First-principles data

Task: estimate the r²SCAN result for Sr2Ge [Fm-3m] (-1.5% [111] uniaxial strain, lateral dimensions fixed).
Answer: mean distance to the nearest neighbour 3.269 Å, shortest distance from Ge to its first shell of neighbours 3.269 Å and longest distance from Ge to its first shell of neighbours 3.304 Å

Task: estimate the PBEsol result for Ti2HfGa5 [I4mm] (at the lattice parameters of Sc2HfGa5).
Answer: mean distance to the nearest neighbour 2.745 Å and mean distance from the Ti site to its 14 nearest neighbours 3.046 Å

Q: What does r²SCAN give for BaSi2 [P4332] (+2.4% biaxial strain in the (001) plane, other dimensions held)?
A: The mean distance to the nearest neighbour is 2.797 Å, the shortest distance from Si to its first shell of neighbours is 2.486 Å and the longest distance from Si to its first shell of neighbours is 2.499 Å.

Q: What does r²SCAN give for TaV2Ge6 [C222] (on the lattice of TaNb2Ge6)?
A: The mean distance to the nearest neighbour is 2.653 Å and the mean distance from the V site to its 10 nearest neighbours is 2.785 Å.

Q: What does r²SCAN give for Sc2S2Te [Immm] (under biaxial strain of +4.5% in the (100) plane, other dimensions fixed)?
A: The mean distance to the nearest neighbour is 2.655 Å, the shortest distance from S to its first shell of neighbours is 2.574 Å and the longest distance from S to its first shell of neighbours is 2.701 Å.

Q: What does r²SCAN give for beta-HfMo2O8 [C2/c] (+2% biaxial strain in the (001) plane, other dimensions held)?
A: The mean distance to the nearest neighbour is 1.835 Å, the shortest distance from Hf to its first shell of neighbours is 2.147 Å and the longest distance from Hf to its first shell of neighbours is 2.350 Å.

Q: What does r²SCAN give for CsVS2 [C2/c] (at the lattice parameters of CsVSe2)?
A: The mean distance to the nearest neighbour is 2.685 Å and the mean distance from the S site to its 2 nearest neighbours is 2.302 Å.

Task: estimate the HSE06 result for Rb4RuO4 [C2/m] (+2.25% shear strain between [100] and [010]).
Answer: mean distance to the nearest neighbour 2.288 Å, shortest distance from Ru to its first shell of neighbours 1.879 Å and longest distance from Ru to its first shell of neighbours 1.881 Å

Q: What does r²SCAN give for NbMo5 [Cmmm] (at the lattice parameters of VMo5)?
A: The mean distance to the nearest neighbour is 2.695 Å and the mean distance from the Nb site to its 8 nearest neighbours is 2.712 Å.

Q: What does PBEsol give for SrAg6F8 [R-3] (+3% [1-100] uniaxial strain, lateral dimensions fixed)?
A: The mean distance to the nearest neighbour is 2.261 Å, the shortest distance from F to its first shell of neighbours is 2.228 Å and the longest distance from F to its first shell of neighbours is 2.887 Å.

Q: What does r²SCAN give for CaFe2Al3 [P4/mmm] (at the lattice parameters of CaRu2Al3)?
A: The mean distance to the nearest neighbour is 2.655 Å and the mean distance from the Fe site to its 8 nearest neighbours is 2.576 Å.

Task: estimate the r²SCAN result for Ag3In [P63/mmc] (at the lattice parameters of Pd3In).
Answer: mean distance to the nearest neighbour 2.809 Å and mean distance from the Ag site to its 12 nearest neighbours 2.828 Å

Q: What does r²SCAN give for Nb2Pd [I4/mcm] (at the lattice parameters of Nb2Ni)?
A: The mean distance to the nearest neighbour is 2.566 Å and the mean distance from the Pd site to its 10 nearest neighbours is 2.610 Å.

Q: What does PBEsol give for MgCd2S2Se [I-4m2] (at the lattice parameters of MgZn2S2Se)?
A: The mean distance to the nearest neighbour is 2.375 Å and the mean distance from the Cd site to its 4 nearest neighbours is 2.452 Å.

Task: estimate the r²SCAN result for NaCaSeCl [R3m] (at the lattice parameters of NaSrSeCl).
Answer: mean distance to the nearest neighbour 2.959 Å and mean distance from the Ca site to its 6 nearest neighbours 2.972 Å

Task: estimate the r²SCAN result for Mg2YCu2 [I4/mmm] (at the lattice parameters of Mg2YPd2).
Answer: mean distance to the nearest neighbour 2.688 Å and mean distance from the Cu site to its 5 nearest neighbours 2.688 Å

Q: What does rVV10 give for GeSbS3 [R-3] (at the lattice parameters of GeSbSe3)?
A: The mean distance to the nearest neighbour is 2.386 Å and the mean distance from the S site to its first shell of neighbours is 2.312 Å.

Task: estimate the r2SCAN+rVV10 result for Mo3S5Se [R3] (at the lattice parameters of Zr3S5Se).
Answer: mean distance to the nearest neighbour 2.420 Å and mean distance from the Mo site to its 6 nearest neighbours 2.557 Å

Task: estimate the r²SCAN result for PbSi5 [C2/m] (under biaxial strain of +2.4% in the (001) plane, other dimensions fixed).
Answer: mean distance to the nearest neighbour 2.424 Å, shortest distance from Pb to its first shell of neighbours 2.657 Å and longest distance from Pb to its first shell of neighbours 2.697 Å

Q: What does r²SCAN give for Ti2TaMoNb2C6 [C2] (under biaxial strain of -1.5% in the (001) plane, other dimensions fixed)?
A: The mean distance to the nearest neighbour is 2.162 Å, the shortest distance from Ti to its first shell of neighbours is 2.149 Å and the longest distance from Ti to its first shell of neighbours is 2.189 Å.

Q: What does r²SCAN give for NbPd2 [Cmcm] (at the lattice parameters of NbNi2)?
A: The mean distance to the nearest neighbour is 2.553 Å and the mean distance from the Pd site to its 12 nearest neighbours is 2.636 Å.

Task: estimate the r²SCAN result for Ta3W [Cmcm] (at the lattice parameters of V3W).
Answer: mean distance to the nearest neighbour 2.614 Å and mean distance from the Ta site to its 8 nearest neighbours 2.624 Å

Q: What does r²SCAN give for TiZn2Ga [P4/mmm] (at the lattice parameters of VZn2Ga)?
A: The mean distance to the nearest neighbour is 2.655 Å and the mean distance from the Ti site to its 12 nearest neighbours is 2.686 Å.

Task: estimate the r²SCAN result for hexagonal Li3P (pressure: 12 GPa) (remark: doubtful).
Answer: mean distance to the nearest neighbour 2.287 Å